Calculated properties

amorphous WO$_3$ with 4.1 OH/nm² (model of the native oxide on W), 3-hexyne adsorbed, A = 1.46 nm² per cell by r2SCAN+rVV10 (remark: one patch of a glass that a learned potential made) -> shortest C–H distance between the molecule and the surface (C in the molecule, H in the surface) 2.06 Å, net Bader charge of the adsorbed molecule 0.10 e
TiN(111) with a full monolayer of O at the next-layer N lattice sites and 1/3 ML H bonded to O, tricarbonyl(trimethylenemethane)ruthenium adsorbed, A = 0.93 nm² per cell by r2SCAN+rVV10 -> shortest C–H distance between the molecule and the surface (C in the molecule, H in the surface) 2.28 Å, net Bader charge of the adsorbed molecule 0.02 e
non-crystalline SiO$_2$ with 4.1 surface OH groups per square nanometer, 3-hexyne adsorbed, A = 1.45 nm² per cell by r2SCAN+rVV10 (remark: one patch of a glass that a learned potential made; the slab has a lower form) -> shortest C–H distance between the molecule and the surface (C in the molecule, H in the surface) 2.14 Å, net Bader charge of the adsorbed molecule 0.08 e
amorphous Si3N4 with 4.3 NH2 and 4.3 NH per nm², tricarbonyl(trimethylenemethane)ruthenium adsorbed on a full inhibitor layer of butylamine (bound by BuNH2 → C4H11N*; 1.7 per nm²), less one molecule per cell,, 1.16 nm² cell by r2SCAN+rVV10 (remark: one patch of a glass that a learned potential made; the slab has a lower form) -> shortest C–H distance between the molecule and the surface (C in the molecule, H in the surface) 2.43 Å, vertical distance of the precursor's Ru above the undisturbed layer's highest heavy atom -0.2 Å, net Bader charge of the adsorbed molecule -0.01 e
non-crystalline TiO$_2$ with 4.1 surface OH groups per square nanometer, tricarbonyl(trimethylenemethane)ruthenium adsorbed on a full inhibitor layer of acetylacetone (enol) (bound by Hacac + OH* → C5H7O2* + H2O; 2.0 per nm²), A = 1.46 nm² per cell by r2SCAN+rVV10 (remark: one patch of a glass that a learned potential made) -> shortest C–H distance between the molecule and the surface (C in the molecule, H in the surface) 2.51 Å, vertical distance of the precursor's Ru above the undisturbed layer's highest heavy atom -0.3 Å, net Bader charge of the adsorbed molecule -0.01 e